DFT results

At the HSE06//r2SCAN+rVV10 level, AlN(10-10), with one NH2 on each top Al and one H on each top N, after replacing 4.3 NH2 per nm² by F (simulation cell with a 0.93 nm² cross-section parallel to the surface) shows an E_VBM − E_vac for the upper half of the slab of -7.09 eV and a LUMO level of the upper half of the slab relative to vacuum of -1.91 eV.
According to HSE06//r2SCAN+rVV10, Si(110):H (one H per top Si atom) after 0.8 nm⁻² of the H is displaced by Br (simulation cell with a 1.25 nm² cross-section parallel to the surface) (remark: r2SCAN+rVV10 missed its lab check on level shifts) has an E_VBM − E_vac for the upper half of the slab of -5.24 eV and a LUMO level of the upper half of the slab relative to vacuum of -3.59 eV.